1. MgZnV2O6 (space group Cm): r²SCAN+U ⟨q$_{Bader}$⟩(Mg) 1.77 e, ⟨q$_{Bader}$⟩(Zn) 1.37 e, ⟨q$_{Bader}$⟩(V) 2.13 e, ⟨q$_{Bader}$⟩(O) -1.24 e
2. TlAg$_{3}$TiTe$_{4}$ (space group P$\bar{4}$3m): r²SCAN+rVV10 ⟨q$_{Bader}$⟩(Tl) 0.52 e, ⟨q$_{Bader}$⟩(Ag) 0.12 e, ⟨q$_{Bader}$⟩(Ti) 1.45 e, ⟨q$_{Bader}$⟩(Te) -0.58 e
3. Ti$_{4}$WGa$_{3}$ (space group I4/mmm): r2SCAN ⟨q$_{Bader}$⟩(Ti) 1.12 e, ⟨q$_{Bader}$⟩(W) -1.42 e, ⟨q$_{Bader}$⟩(Ga) -1.03 e
4. ZrHI$_{3}$ (space group Ima2): r²SCAN+rVV10 ⟨q$_{Bader}$⟩(Zr) 2.00 e, ⟨q$_{Bader}$⟩(H) -0.53 e, ⟨q$_{Bader}$⟩(I) -0.49 e